* trigonal KBiO3 (P-31c, trigonal), (0001) facet: DFT-r2SCAN ionization energy 4.70 eV